Computed values

According to RPBE ΔSCF on r2SCAN+rVV10 geometries, a Ru atom (bonded to 7 C, and to 2 Al and Ru of the surface) of intact adsorbed (2,4-dimethylpentadienyl)(ethylcyclopentadienyl)ruthenium on clean RuAl(110) slab (1.00 nm⁻² coverage) (remark: its lab check passed, but had no case like this; partly dissociated, with a bond stretched by over 18%; less sure for a transition metal in a compound) has a ruthenium 3d5/2 core-electron binding energy shift (ΔCEBE) from the same level in the substrate of 1.13 eV.